Computed values

the reaction CHCNCH* → CHNC* + CH* on Ru(10-11) was studied in rev-vdW-DF2 (remark: this method missed its lab check), where its activation barrier from the adsorbed reactant equals 0.69 eV.